Computed values

[PBEsol on r²SCAN+rVV10 geometries] free-standing (100) slab of monoclinic (P21/c) HfO2 with 6 cation layers, biaxial strain ε = +3%, bare surfaces (remark: not checked against measurements): γ_surf (mean of both faces, relative to the equally strained crystal) = 1.70 J/m², formation energy from unstrained monoclinic (P21/c) bulk = 580.5 meV per cation, total energy of the uncleaved crystal at matching strain relative to that of undeformed monoclinic bulk (space group P21/c) = 70.8 meV per cation, absolute value of the vacuum-level discontinuity across the film = 0.00 eV
[r²SCAN+rVV10] unsupported 6-cation-layer ZrO2 (110) slab cleaved from the tetragonal P42/nmc phase, indices for (a, b, c) = (3.6, 3.6, 5.2) Å, 3 H2O(ads) per 26 Å² on each side (remark: this method missed its lab check): γ_surf (mean of both faces, relative to the crystal and free H2O at 0 K) = -0.61 J/m², mean H2O uptake energy per molecule, relative to the adsorbate-free film (negative if downhill) = -1.510 eV
[r²SCAN on r²SCAN+rVV10 geometries] unsupported 2-cation-layer Hf0.5Zr0.5O2 (110) slab cleaved from the tetragonal P42/nmc phase, indexed with a = 3.6 Å, b = 3.6 Å, c = 5.2 Å, alternating Hf/Zr layers, coverage of 2 H2O per 26 Å² surface cell on each side (remark: the same calculation in r2SCAN+rVV10 missed its lab check): γ_surf (mean of both faces, relative to the crystal and free H2O at 0 K) = -0.26 J/m²